Calculated properties

HfZrRh₂As₂ (R3m, no. 160) was studied in HSE (remark: doubtful: it includes the strain energy of another functional's geometry), where its formation energy equals -1.28 eV/atom.
PbHgS₂ (P3̄m1, no. 164) was studied in PET-OMAD-S (machine-learned potential), where its formation energy equals -0.25 eV/atom.
Ca₂ZnCdSi₂ (C2/m, no. 12) was studied in r²SCAN, where its formation energy equals -0.46 eV/atom.
Within r²SCAN+rVV10, TiAs₂O₆Cl₂ (P3̄, no. 147) (remark: doubtful: it includes the strain energy of another functional's geometry) is found to have a formation energy of -1.77 eV/atom.
Within LDA, Y3ScO6 (R-3) (remark: doubtful: it includes the strain energy of another functional's geometry) is found to have a formation energy of -3.96 eV/atom.
Within GGA-PBEsol, InAl₄BSb₆ (P3m1, no. 156) is found to have a formation energy of 0.09 eV/atom.
WIn₂AsO₈ (Cmmm, no. 65) was studied in HSE, where its formation energy equals -1.57 eV/atom.
MoW₂Ru₃Ni₆ (C2/m, no. 12) was studied in GAM, where its formation energy equals 0.04 eV/atom.
As measured, TiAl3 (DO22, I4/mmm) has a formation enthalpy of -146.4 kJ/mol, or -0.3793 eV/atom (298 K). titanium trialuminide (TiAl₃) (P6₃/mmc, no. 194) was studied in GGA-PBEsol, where its formation energy equals -0.33 eV/atom.
Ba₂SrAu (Amm2, no. 38) was studied in r²SCAN+SOC, where its formation energy equals -0.37 eV/atom.
In₂Sc₃P₅ (C2/m, no. 12) was studied in r²SCAN, where its formation energy equals -0.97 eV/atom.
Experiment gives AuAl (phase not stated) a formation enthalpy of -77.4 kJ/mol, or -0.401 eV/atom (assumed ordered). Within TPSS, AuAl (Pnma, no. 62) (remark: doubtful: it includes the strain energy of another functional's geometry) is found to have a formation energy of -0.34 eV/atom.
Within MACE-MPA-0 (machine-learned potential), Li2PbGeCl6 (R3) is found to have a formation energy of -1.41 eV/atom.
Within mBEEF, Ag₃Cu₂In (P6̄m2, no. 187) (remark: doubtful: it includes the strain energy of another functional's geometry) is found to have a formation energy of 0.11 eV/atom.
LiSbTe₂ (P4mm, no. 99) was studied in BEEF-vdW, where its formation energy equals -0.42 eV/atom.
LaLuScCd3 (I4/mmm) was studied in N12 (remark: doubtful: it includes the strain energy of another functional's geometry), where its formation energy equals -0.26 eV/atom.
Within r²SCAN, Sr₄ZnMg (P4/mmm, no. 123) is found to have a formation energy of -0.07 eV/atom.
Ca2RuN2 (I4/mmm) was studied in PET-MAD-S 1.6 (machine-learned potential), where its formation energy equals -0.74 eV/atom.
ZrAuAl₂ (P4/mmm, no. 123) was studied in HSE, where its formation energy equals -0.62 eV/atom.
Within GGA-PBEsol, Cu2CdSiTe3Se (Cm) is found to have a formation energy of -0.18 eV/atom.
Within r²SCAN+SOC, TlCdBiCl₆ (P312, no. 149) is found to have a formation energy of -1.18 eV/atom.
Within PET-MAD-S 1.6 (machine-learned potential), SrZn₂InGa (I4mm, no. 107) is found to have a formation energy of -0.39 eV/atom.
Within r²SCAN, MgCuF₄ (P2₁/c, no. 14) is found to have a formation energy of -2.82 eV/atom.
Within r²SCAN, SrGeP2 (I-42d) is found to have a formation energy of -0.68 eV/atom.